C2 Ca1 O6 Zn1 [R-3] by HSE06 hybrid DFT → volume 10.8 Å³/atom
Cu3Au-type Pt3Cd by r2SCAN meta-GGA → volume 16.0 Å³/atom